## monoclinic HfO2, zirconium–zirconium complex (Zr_{Hf}–Zr_{Hf}), charge -1, spin 1/2, about C1 symmetry, nucleus: Hf with 7 O at 2.05 to 2.24 Å, 3.43 Å from the atom with the most spin
PBEsol on HSE06 geometries results
remark: hardly checked against measurements for such a metal; the isotropic part lacks core polarization
isotropic ¹⁷⁷Hf hyperfine coupling a: 15.1 MHz
axial ¹⁷⁷Hf hyperfine coupling b (A∥ = a + 2b): -0.90 MHz